Simulation summary

thermal ALD of CoAl with CoCp(CO)2 as the cobalt precursor, followed by Al(CH3)3 and finally H2, on the Al/Co termination of CoAl(110), doses: 10 Pa for 2 s then 100 Pa for 10 s then 100 Pa for 10 s, with 5 s purges
functional: a mean-field microkinetic model on RPBE//rev-vdW-DF2 (worse than guessing on published processes)
remark: this model missed its lab check; the model has no sink for the precursor's carbon, so any that stays limits growth; no growth of CoAl, with solid Al2O3 favoured; that may be false, as this functional puts deposition too far uphill
net GPC (Al, 100 °C): 0.00 atoms/nm²
net GPC (Co, 100 °C): 0.00 atoms/nm²